Relaxed structures from a DFT study of CH3 adsorbed on Si-terminated MnP-type RhSi(011) (axes b < a < c) precovered with 4.4 PF3 per nm²

They can include metastable forms and reference structures, such as a clean host or a free molecule. Learned potentials proposed many of the starting structures, and made any amorphous part.

A slab (CF21H3P7Rh48Si48), relaxed in rev-vdW-DF2 with the first 48 atoms held:
128
Lattice="13.2151 0 0 -5.5688 11.9845 0 0 0 22.5" pbc="T T F"
Si 12.645 1.027 6
Si 5.431 1.414 6
Si 7.949 4.023 6
Si 0.735 4.41 6
Si 3.253 7.019 6
Si 9.255 7.406 6
Si -1.443 10.016 6
Si 4.559 10.403 6
Rh 10.353 0.718 6.726
Rh 1.421 2.201 6.726
Rh 5.657 3.714 6.726
Rh 9.94 5.197 6.726
Rh 0.961 6.71 6.726
Rh 5.244 8.194 6.726
Rh -3.735 9.707 6.726
Rh 0.548 11.19 6.726
Rh 3.475 0.243 6.992
Rh 7.711 1.756 6.992
Rh -1.221 3.239 6.992
Rh 3.015 4.752 6.992
Rh 7.298 6.235 6.992
Rh -1.681 7.748 6.992
Rh 2.602 9.231 6.992
Rh 6.838 10.744 6.992
Si 3.701 2.543 7.718
Si 9.702 2.93 7.718
Si -0.995 5.539 7.718
Si 5.006 5.926 7.718
Si 7.524 8.535 7.718
Si 0.31 8.922 7.718
Si 2.828 11.531 7.718
Si -4.386 11.918 7.718
Si 0.161 2.173 8.795
Si 6.162 2.559 8.795
Si 8.68 5.169 8.795
Si 1.466 5.556 8.795
Si 3.984 8.165 8.795
Si -3.23 8.552 8.795
Si -0.712 11.161 8.795
Si 5.289 11.548 8.795
Rh 6.848 0.35 9.521
Rh 11.084 1.863 9.521
Rh 2.152 3.346 9.521
Rh 6.388 4.859 9.521
Rh -2.544 6.343 9.521
Rh 1.692 7.856 9.521
Rh 5.975 9.339 9.521
Rh -3.004 10.852 9.521
Rh 4.226 1.406 9.733
Rh 8.447 2.926 9.727
Rh -0.484 4.398 9.726
Rh 3.756 5.906 9.73
Rh 8.041 7.395 9.733
Rh -0.934 8.913 9.736
Rh 3.336 10.383 9.715
Rh 7.585 11.903 9.724
Si 9.103 0.711 10.433
Si 1.902 1.1 10.513
Si 4.468 3.669 10.523
Si 10.409 4.098 10.52
Si -0.239 6.675 10.508
Si 5.719 7.082 10.502
Si 8.295 9.664 10.486
Si 1.017 10.121 10.53
Si 11.75 0.773 11.604
Si 0.882 3.451 11.617
Si 7.011 3.749 11.649
Si 9.417 6.421 11.629
Si 2.321 6.76 11.616
Si 4.71 9.391 11.592
Si -2.368 9.745 11.611
Si 5.671 0.404 11.72
Rh 3.311 0.179 12.214
Rh 7.712 1.564 12.224
Rh -1.391 3.166 12.207
Rh 3.016 4.559 12.211
Rh 7.118 6.156 12.212
Rh -1.665 7.545 12.223
Rh 2.405 9.154 12.188
Rh 6.859 10.528 12.164
Rh 4.154 11.566 12.37
Rh 5.005 2.598 12.846
Rh 9.202 4.129 12.821
Rh 0.344 5.596 12.825
Rh 4.488 7.159 12.816
Rh 8.848 8.563 12.802
Rh -0.201 10.16 12.767
Rh 0.639 1.118 12.866
Si -4.134 10.912 12.942
Si 9.94 1.867 12.95
Si 2.664 2.334 12.979
Si 5.235 4.947 13.001
Si -1.984 5.327 13.014
Si 0.558 7.949 12.99
Si 6.523 8.344 12.971
Si 1.974 11.293 13.379
P -0.178 0.886 14.935
P 3.964 7.601 14.928
P -0.864 10.226 14.883
P 8.749 3.965 14.999
P 0.663 5.123 14.97
P 8.964 8.037 14.963
P 4.935 2.415 15.081
C 2.399 11.316 15.225
F -2.384 10.302 15.342
H 3.501 11.35 15.273
F 7.003 11.437 15.421
F 11.747 1.647 15.459
F 7.995 6.929 15.55
F 2.504 7.746 15.54
F 4.536 8.975 15.478
F 0.023 3.845 15.647
F 2.11 4.957 15.588
H 7.584 0.225 15.729
F 8.904 2.555 15.718
F 7.374 4.364 15.666
F -2.925 7.542 15.666
F 3.732 1.661 15.793
F 4.691 3.809 15.795
H 2.061 10.416 15.757
F -0.379 11.414 15.801
F -0.423 9.059 15.862
F 6.097 1.925 16.031
F 9.713 4.753 15.977
F 0.11 6.179 16.005
F 8.566 9.159 15.998
F 0.781 1.207 16.144
F 4.566 6.684 16.064

A slab (CF21H3P7Rh48Si48), relaxed in rev-vdW-DF2 with the first 48 atoms held:
128
Lattice="13.2151 0 0 -5.5688 11.9845 0 0 0 22.5" pbc="T T F"
Si 12.645 1.027 6
Si 5.431 1.414 6
Si 7.949 4.023 6
Si 0.735 4.41 6
Si 3.253 7.019 6
Si 9.255 7.406 6
Si -1.443 10.016 6
Si 4.559 10.403 6
Rh 10.353 0.718 6.726
Rh 1.421 2.201 6.726
Rh 5.657 3.714 6.726
Rh 9.94 5.197 6.726
Rh 0.961 6.71 6.726
Rh 5.244 8.194 6.726
Rh -3.735 9.707 6.726
Rh 0.548 11.19 6.726
Rh 3.475 0.243 6.992
Rh 7.711 1.756 6.992
Rh -1.221 3.239 6.992
Rh 3.015 4.752 6.992
Rh 7.298 6.235 6.992
Rh -1.681 7.748 6.992
Rh 2.602 9.231 6.992
Rh 6.838 10.744 6.992
Si 3.701 2.543 7.718
Si 9.702 2.93 7.718
Si -0.995 5.539 7.718
Si 5.006 5.926 7.718
Si 7.524 8.535 7.718
Si 0.31 8.922 7.718
Si 2.828 11.531 7.718
Si -4.386 11.918 7.718
Si 0.161 2.173 8.795
Si 6.162 2.559 8.795
Si 8.68 5.169 8.795
Si 1.466 5.556 8.795
Si 3.984 8.165 8.795
Si -3.23 8.552 8.795
Si -0.712 11.161 8.795
Si 5.289 11.548 8.795
Rh 6.848 0.35 9.521
Rh 11.084 1.863 9.521
Rh 2.152 3.346 9.521
Rh 6.388 4.859 9.521
Rh -2.544 6.343 9.521
Rh 1.692 7.856 9.521
Rh 5.975 9.339 9.521
Rh -3.004 10.852 9.521
Rh 4.226 1.406 9.733
Rh 8.447 2.926 9.727
Rh -0.484 4.398 9.726
Rh 3.756 5.906 9.73
Rh 8.041 7.395 9.733
Rh -0.933 8.913 9.735
Rh 3.336 10.383 9.715
Rh 7.585 11.903 9.725
Si 9.103 0.711 10.433
Si 1.902 1.1 10.514
Si 4.468 3.669 10.523
Si 10.409 4.098 10.519
Si -0.238 6.675 10.509
Si 5.719 7.082 10.503
Si 8.294 9.664 10.486
Si 1.017 10.121 10.53
Si 11.751 0.773 11.604
Si 0.883 3.452 11.617
Si 7.012 3.749 11.649
Si 9.416 6.422 11.628
Si 2.32 6.76 11.617
Si 4.71 9.391 11.593
Si -2.368 9.746 11.611
Si 5.671 0.404 11.72
Rh 3.312 0.18 12.214
Rh 7.712 1.564 12.224
Rh -1.39 3.167 12.206
Rh 3.017 4.56 12.211
Rh 7.118 6.157 12.212
Rh -1.665 7.546 12.222
Rh 2.405 9.154 12.188
Rh 6.86 10.529 12.166
Rh 4.155 11.566 12.37
Rh 5.006 2.598 12.846
Rh 9.202 4.129 12.822
Rh 0.343 5.596 12.826
Rh 4.488 7.158 12.815
Rh 8.848 8.563 12.802
Rh -0.2 10.161 12.768
Rh 0.641 1.119 12.866
Si -4.134 10.913 12.943
Si 9.941 1.867 12.95
Si 2.665 2.335 12.979
Si 5.235 4.946 13
Si -1.985 5.327 13.011
Si 0.558 7.949 12.991
Si 6.523 8.345 12.973
Si 1.976 11.293 13.379
P -0.17 0.891 14.938
P 3.961 7.592 14.928
P -0.862 10.225 14.884
P 8.75 3.962 15
P 0.645 5.121 14.973
P 8.969 8.033 14.962
P 4.935 2.414 15.081
C 2.401 11.317 15.225
F -2.383 10.301 15.344
H 3.503 11.35 15.273
F 7.047 11.436 15.44
F 11.736 1.625 15.454
F 8.001 6.921 15.546
F 2.499 7.725 15.538
F 4.524 8.967 15.485
F -0.036 3.863 15.648
F 2.084 4.916 15.599
H 7.587 0.226 15.729
F 8.904 2.551 15.717
F 7.375 4.361 15.668
F -2.918 7.534 15.659
F 3.732 1.659 15.792
F 4.689 3.807 15.796
H 2.063 10.418 15.758
F -0.378 11.414 15.802
F -0.421 9.059 15.863
F 6.096 1.925 16.032
F 9.715 4.748 15.979
F 0.115 6.193 16.004
F 8.574 9.149 16.004
F 0.781 1.247 16.142
F 4.566 6.673 16.061

A slab (CF21H3P7Rh48Si48), relaxed in rev-vdW-DF2 with the first 48 atoms held:
128
Lattice="13.2151 0 0 -5.5688 11.9845 0 0 0 22.5" pbc="T T F"
Si 12.645 1.027 6
Si 5.431 1.414 6
Si 7.949 4.023 6
Si 0.735 4.41 6
Si 3.253 7.019 6
Si 9.255 7.406 6
Si -1.443 10.016 6
Si 4.559 10.403 6
Rh 10.353 0.718 6.726
Rh 1.421 2.201 6.726
Rh 5.657 3.714 6.726
Rh 9.94 5.197 6.726
Rh 0.961 6.71 6.726
Rh 5.244 8.194 6.726
Rh -3.735 9.707 6.726
Rh 0.548 11.19 6.726
Rh 3.475 0.243 6.992
Rh 7.711 1.756 6.992
Rh -1.221 3.239 6.992
Rh 3.015 4.752 6.992
Rh 7.298 6.235 6.992
Rh -1.681 7.748 6.992
Rh 2.602 9.231 6.992
Rh 6.838 10.744 6.992
Si 3.701 2.543 7.718
Si 9.702 2.93 7.718
Si -0.995 5.539 7.718
Si 5.006 5.926 7.718
Si 7.524 8.535 7.718
Si 0.31 8.922 7.718
Si 2.828 11.531 7.718
Si -4.386 11.918 7.718
Si 0.161 2.173 8.795
Si 6.162 2.559 8.795
Si 8.68 5.169 8.795
Si 1.466 5.556 8.795
Si 3.984 8.165 8.795
Si -3.23 8.552 8.795
Si -0.712 11.161 8.795
Si 5.289 11.548 8.795
Rh 6.848 0.35 9.521
Rh 11.084 1.863 9.521
Rh 2.152 3.346 9.521
Rh 6.388 4.859 9.521
Rh -2.544 6.343 9.521
Rh 1.692 7.856 9.521
Rh 5.975 9.339 9.521
Rh -3.004 10.852 9.521
Rh 4.228 1.407 9.733
Rh 8.447 2.928 9.727
Rh -0.486 4.399 9.731
Rh 3.755 5.905 9.729
Rh 8.041 7.395 9.732
Rh -0.935 8.911 9.74
Rh 3.335 10.383 9.715
Rh 7.588 11.906 9.725
Si 9.102 0.713 10.433
Si 1.906 1.097 10.499
Si 4.467 3.672 10.527
Si 10.41 4.098 10.523
Si -0.238 6.676 10.515
Si 5.716 7.08 10.501
Si 8.298 9.664 10.487
Si 1.015 10.12 10.535
Si 11.732 0.77 11.596
Si 0.879 3.454 11.606
Si 7.001 3.751 11.649
Si 9.422 6.425 11.629
Si 2.326 6.766 11.622
Si 4.709 9.397 11.59
Si -2.367 9.741 11.618
Si 5.672 0.402 11.724
Rh 3.313 0.174 12.208
Rh 7.709 1.569 12.222
Rh -1.398 3.159 12.223
Rh 3.02 4.572 12.219
Rh 7.122 6.157 12.208
Rh -1.659 7.54 12.241
Rh 2.403 9.156 12.193
Rh 6.867 10.532 12.161
Rh 4.148 11.566 12.369
Rh 0.64 1.121 12.819
Rh 5.004 2.603 12.848
Rh 9.197 4.136 12.811
Rh 0.349 5.578 12.83
Rh 4.497 7.176 12.827
Rh 8.854 8.567 12.808
Rh -0.197 10.158 12.779
Si 2.669 2.332 12.94
Si 6.534 8.345 12.935
Si 9.932 1.868 12.968
Si 5.23 4.957 13.016
Si -1.984 5.325 13.022
Si 0.565 7.939 13.006
Si -4.136 10.917 12.954
Si 1.971 11.301 13.381
P -0.188 0.984 14.891
P 0.769 4.979 14.927
P 4.071 7.725 14.948
P -0.851 10.19 14.901
P 8.705 4.022 14.982
P 8.891 8.112 14.991
P 4.896 2.386 15.079
C 2.429 11.379 15.217
H 3.534 11.376 15.243
F 6.449 11.804 15.258
F 1.319 3.553 15.372
F 4.918 8.982 15.439
F -2.367 10.31 15.361
F 12.193 2.151 15.566
F 7.298 4.397 15.602
F 7.88 7.05 15.598
F 2.696 8.207 15.57
H 7.657 0.33 15.676
F 3.731 1.547 15.755
F 8.892 2.642 15.751
F 4.552 3.754 15.806
F 1.815 5.807 15.768
F -3.039 7.641 15.776
F -0.452 8.974 15.844
H 2.067 10.528 15.805
F 8.463 9.303 15.939
F -0.322 11.329 15.856
F 6.066 1.948 16.044
F 9.61 4.876 15.957
F -0.422 5.062 15.966
F 0.838 0.751 16.066
F 4.504 6.745 16.108

A slab (CF21H3P7Rh48Si48), relaxed in rev-vdW-DF2 with the first 48 atoms held:
128
Lattice="13.2151 0 0 -5.5688 11.9845 0 0 0 22.5" pbc="T T F"
Si 12.645 1.027 6
Si 5.431 1.414 6
Si 7.949 4.023 6
Si 0.735 4.41 6
Si 3.253 7.019 6
Si 9.255 7.406 6
Si -1.443 10.016 6
Si 4.559 10.403 6
Rh 10.353 0.718 6.726
Rh 1.421 2.201 6.726
Rh 5.657 3.714 6.726
Rh 9.94 5.197 6.726
Rh 0.961 6.71 6.726
Rh 5.244 8.194 6.726
Rh -3.735 9.707 6.726
Rh 0.548 11.19 6.726
Rh 3.475 0.243 6.992
Rh 7.711 1.756 6.992
Rh -1.221 3.239 6.992
Rh 3.015 4.752 6.992
Rh 7.298 6.235 6.992
Rh -1.681 7.748 6.992
Rh 2.602 9.231 6.992
Rh 6.838 10.744 6.992
Si 3.701 2.543 7.718
Si 9.702 2.93 7.718
Si -0.995 5.539 7.718
Si 5.006 5.926 7.718
Si 7.524 8.535 7.718
Si 0.31 8.922 7.718
Si 2.828 11.531 7.718
Si -4.386 11.918 7.718
Si 0.161 2.173 8.795
Si 6.162 2.559 8.795
Si 8.68 5.169 8.795
Si 1.466 5.556 8.795
Si 3.984 8.165 8.795
Si -3.23 8.552 8.795
Si -0.712 11.161 8.795
Si 5.289 11.548 8.795
Rh 6.848 0.35 9.521
Rh 11.084 1.863 9.521
Rh 2.152 3.346 9.521
Rh 6.388 4.859 9.521
Rh -2.544 6.343 9.521
Rh 1.692 7.856 9.521
Rh 5.975 9.339 9.521
Rh -3.004 10.852 9.521
Rh 4.218 1.402 9.732
Rh 8.454 2.914 9.727
Rh -0.49 4.39 9.713
Rh 3.762 5.912 9.724
Rh 8.052 7.401 9.735
Rh -0.944 8.92 9.726
Rh 3.338 10.39 9.725
Rh 7.58 11.901 9.731
Si -0.286 6.704 10.428
Si 9.155 0.683 10.507
Si 1.899 1.089 10.498
Si 4.477 3.671 10.492
Si 10.397 4.127 10.548
Si 5.726 7.09 10.51
Si 8.289 9.667 10.515
Si 1.016 10.095 10.521
Si 5.594 0.442 11.632
Si 11.709 0.769 11.617
Si 0.884 3.403 11.587
Si 7.052 3.763 11.624
Si 2.357 6.773 11.606
Si 4.699 9.451 11.615
Si -2.38 9.739 11.645
Si 9.498 6.38 11.721
Rh 3.297 0.16 12.214
Rh 7.733 1.561 12.214
Rh -1.413 3.166 12.185
Rh 3.035 4.54 12.161
Rh 7.136 6.168 12.208
Rh -1.679 7.552 12.215
Rh 2.428 9.167 12.208
Rh 6.839 10.551 12.209
Rh 0.337 5.581 12.364
Rh 0.665 1.155 12.8
Rh 5.021 2.577 12.82
Rh 9.22 4.179 12.843
Rh 8.823 8.575 12.815
Rh -0.195 10.128 12.825
Rh 4.162 11.591 12.831
Si 2.693 2.351 12.943
Si 5.262 4.918 12.938
Rh 4.46 7.108 12.865
Si 9.958 1.961 12.996
Si 0.545 7.87 12.958
Si 6.478 8.326 12.958
Si -4.157 10.925 13.002
Si 1.832 11.331 13.02
Si -1.829 5.308 13.397
P 0.148 1.532 14.925
P 3.67 6.859 14.942
P 5.011 2.1 15.003
P 8.508 4.092 14.952
P 8.773 8.234 15.018
P -0.685 9.995 14.992
P 4.468 11.097 14.973
C -1.247 5.321 15.202
H -0.153 5.467 15.158
F 11.899 1.696 15.527
F 7.899 2.726 15.479
F 0.751 2.86 15.54
F 7.363 5.055 15.48
F 3.325 5.399 15.462
F 2.321 7.525 15.451
F -1.249 8.647 15.618
F 3.75 9.859 15.646
F 5.906 10.844 15.59
F 5.878 0.964 15.68
F 3.617 1.707 15.666
H -1.449 4.372 15.709
F 7.344 8.07 15.702
F -1.684 10.974 15.723
H -1.672 6.147 15.783
F 9.482 7.067 15.814
F -3.965 9.435 15.929
F 9.55 0.199 16.013
F 0.7 0.538 16.023
F 5.329 3.267 16.015
F 0.54 10.152 15.981
F 4.596 7.275 16.145
F 9.49 4.293 16.171

A slab (F21P7Rh48Si48), relaxed in rev-vdW-DF2 with the first 48 atoms held:
124
Lattice="13.2151 0 0 -5.5688 11.9845 0 0 0 22.5" pbc="T T F"
Si 12.645 1.027 6
Si 5.431 1.414 6
Si 7.949 4.023 6
Si 0.735 4.41 6
Si 3.253 7.019 6
Si 9.255 7.406 6
Si -1.443 10.016 6
Si 4.559 10.403 6
Rh 10.353 0.718 6.726
Rh 1.421 2.201 6.726
Rh 5.657 3.714 6.726
Rh 9.94 5.197 6.726
Rh 0.961 6.71 6.726
Rh 5.244 8.194 6.726
Rh -3.735 9.707 6.726
Rh 0.548 11.19 6.726
Rh 3.475 0.243 6.992
Rh 7.711 1.756 6.992
Rh -1.221 3.239 6.992
Rh 3.015 4.752 6.992
Rh 7.298 6.235 6.992
Rh -1.681 7.748 6.992
Rh 2.602 9.231 6.992
Rh 6.838 10.744 6.992
Si 3.701 2.543 7.718
Si 9.702 2.93 7.718
Si -0.995 5.539 7.718
Si 5.006 5.926 7.718
Si 7.524 8.535 7.718
Si 0.31 8.922 7.718
Si 2.828 11.531 7.718
Si -4.386 11.918 7.718
Si 0.161 2.173 8.795
Si 6.162 2.559 8.795
Si 8.68 5.169 8.795
Si 1.466 5.556 8.795
Si 3.984 8.165 8.795
Si -3.23 8.552 8.795
Si -0.712 11.161 8.795
Si 5.289 11.548 8.795
Rh 6.848 0.35 9.521
Rh 11.084 1.863 9.521
Rh 2.152 3.346 9.521
Rh 6.388 4.859 9.521
Rh -2.544 6.343 9.521
Rh 1.692 7.856 9.521
Rh 5.975 9.339 9.521
Rh -3.004 10.852 9.521
Rh 4.217 1.404 9.731
Rh 8.445 2.919 9.738
Rh -0.484 4.401 9.733
Rh 3.755 5.901 9.726
Rh 8.038 7.394 9.735
Rh -0.938 8.908 9.736
Rh 3.339 10.391 9.722
Rh 7.585 11.903 9.724
Si 9.118 0.708 10.464
Si 1.896 1.1 10.51
Si 4.467 3.676 10.53
Si 10.408 4.099 10.524
Si -0.24 6.674 10.505
Si 5.712 7.083 10.519
Si 8.3 9.666 10.5
Si 1.02 10.098 10.515
Si 5.608 0.466 11.644
Si 11.737 0.778 11.598
Si 0.893 3.454 11.609
Si 7.003 3.784 11.649
Si 9.419 6.442 11.63
Si 2.353 6.768 11.614
Si 4.731 9.434 11.605
Si -2.366 9.757 11.625
Rh 3.304 0.188 12.22
Rh -1.391 3.172 12.225
Rh 3.034 4.581 12.235
Rh 7.126 6.175 12.236
Rh -1.663 7.55 12.232
Rh 2.434 9.163 12.222
Rh 6.88 10.556 12.182
Rh 7.701 1.591 12.277
Rh 4.147 11.603 12.467
Rh 0.651 1.145 12.838
Rh 5.017 2.616 12.847
Rh 9.193 4.146 12.823
Rh 0.346 5.575 12.812
Rh 8.867 8.586 12.834
Rh -0.195 10.145 12.79
Rh 4.509 7.199 12.853
Si 0.568 7.921 12.947
Si 9.964 1.902 12.981
Si 2.681 2.351 12.98
Si -1.987 5.338 13.014
Si 6.547 8.364 12.954
Si -4.128 10.934 12.986
Si 1.875 11.333 13.018
Si 5.232 4.975 13.053
P -0.139 1.027 14.923
P 0.749 5.043 14.929
P 5.083 2.196 15.036
P 8.739 4.072 15.003
P 4.096 7.755 14.981
P 8.942 8.182 15.021
P -0.632 10.061 14.977
F 6.517 11.849 15.331
F 1.401 3.678 15.425
F 5.064 8.905 15.506
F -0.961 2.205 15.592
F 7.329 4.412 15.636
F 2.767 8.392 15.559
F -2.031 10.399 15.632
F 4.071 1.17 15.693
F 7.911 7.179 15.689
F 6.381 1.726 15.798
F 9 2.721 15.794
F 1.699 5.989 15.76
F -2.982 7.695 15.784
F -0.364 8.703 15.758
F 9.624 4.987 15.941
F -0.467 5.06 15.942
F 8.598 9.424 15.94
F 0.269 10.967 15.91
F 4.717 3.426 15.961
F 0.918 0.826 16.078
F 4.381 6.723 16.143
